First-principles data

1. Sn₃GeO₈ (No. 71): DFT-r2SCAN cell volume per atom 11 Å³ per atom
2. Co₂YGe₂ (No. 139), spin-paired calculation: DFT-r2SCAN formation energy per atom -0.5 eV atom⁻¹
3. Mg₂BaO₃ (No. 71): G0W0 with the Bethe-Salpeter equation (from r2SCAN) lowest direct exciton energy (G0W0+BSE) 5.28 eV, theoretical electron–hole binding energy counted in the optical gap E_opt 0.57 eV
4. InAsTe (No. 62), neutral missing In atom (v_{In}): r2SCAN+rVV10 net magnetic moment of the vacancy supercell relative to the pristine supercell 1 μB
5. Ge2TeSe (Pm): the study of doping limits (r2SCAN+rVV10, against HSE06's band edges) n-type dopability limit below the conduction-band minimum (CBM) 0.448 eV, lowest Fermi level attainable by p-type doping, referenced to the VBM -0.75 eV
6. AlFe₃Mn₄ (123̄2) (No. 166): DFT-r2SCAN surface energy σ 1.9 J/m^2
7. Al₃Y₁₂O₅ (No. 230): DFT-r2SCAN cell volume per atom 23 Å³ per atom
8. Bi₂Sr₂S₅ (1 0 0) (No. 62): r2SCAN+rVV10 surface energy σ 0.5 J/m^2
9. CoSi₁₅N₃₂ (No. 148): DFT-r2SCAN theoretical band-gap energy 0.6 eV
10. AlFeHo (No. 38): DFT-r2SCAN formation energy per atom -0.3 eV atom⁻¹
11. orthorhombic Ru₂Si₃: DFT-HSE06 theoretical E_g (direct) 1.09 eV [lab value: band gap = 0.7 eV (low-temperature, thermal gap, approximate)]
12. Y₂EuO₄ (No. 227): r2SCAN+rVV10 net magnetization 0.0 μ_B/atom